Calculated properties

## Nb2VAu2 (space group I4/mmm)
r2SCAN results
lattice constant a: 3.306 Å
lattice constant c: 15.36 Å

## SnSi6C (space group Cm, No. 8)
r2SCAN results
lattice constant a: 12.30 Å
lattice constant b: 3.710 Å
lattice constant c: 6.594 Å
density: 3.350 g/cm³
mean distance to the nearest neighbour: 2.168 Å
β of the conventional cell: 99.66 °

## K2SiAs2 (space group Ibam, No. 72), Si-site Al, 1 out of 10
r2SCAN results
lattice constant a: 7.031 Å
lattice constant b: 13.33 Å
lattice constant c: 6.350 Å
mean distance from the doped site to its 4 nearest neighbours: 2.481 Å
change in volume per atom: 0.424 %

## BiSF (space group Pnma, No. 62)
r2SCAN+D3(BJ) results
lattice constant a: 6.697 Å
lattice constant b: 3.915 Å
lattice constant c: 8.567 Å

## Sc10C2NCl15 (space group P1)
r2SCAN results
lattice constant a: 7.054 Å
lattice constant b: 9.169 Å
lattice constant c: 9.500 Å

## lead cadmium sulfide PbCd3S4 (space group Pm, No. 6), S-site Br (next to 3 Cd), 1 out of 16
r2SCAN results
lattice constant a: 7.004 Å
lattice constant b: 4.234 Å
lattice constant c: 7.460 Å
mean distance from the doped site to its 3 nearest neighbours: 2.805 Å
change in volume per atom: 1.310 %

## La-Ir-Zn compound LaIrZn (space group Pnma, No. 62)
r2SCAN results
lattice constant a: 7.176 Å
lattice constant b: 4.178 Å
lattice constant c: 8.280 Å
density: 10.61 g/cm³
mean distance to the nearest neighbour: 2.779 Å
shortest distance between two atoms: 2.665 Å

## Zr-Ti-Pt compound ZrTi2Pt9 (space group P4/mmm, No. 123)
r2SCAN results
lattice constant a: 3.957 Å
lattice constant c: 11.86 Å

## Mg3HgS4 (space group Pmn21), P substituting for S (site 1 of 3), 1 in 16
r2SCAN results
lattice constant a: 8.179 Å
lattice constant b: 7.047 Å
lattice constant c: 6.555 Å
mean distance from the doped site to its 4 nearest neighbours: 2.533 Å
change in volume per atom: 0.654 %

## InGaSSe, Ga-site Mg in a sheet, 1 out of 9
r2SCAN results
lattice constant a: 3.842 Å
height between the outermost atoms: 5.009 Å
mean distance from the doped site to its 4 nearest neighbours: 2.624 Å
change in area per atom: 1.513 %

## Ba4HfO6 (space group R-3c)
r2SCAN results
lattice constant a: 10.39 Å
lattice constant c: 12.91 Å

## zirconium iridium phosphide ZrIrP (space group Pnma, No. 62), P-site S, 1 out of 8
r2SCAN results
lattice constant a: 6.562 Å
lattice constant b: 3.823 Å
lattice constant c: 7.399 Å
mean distance from the doped site to its 9 nearest neighbours: 2.662 Å
change in volume per atom: 0.601 %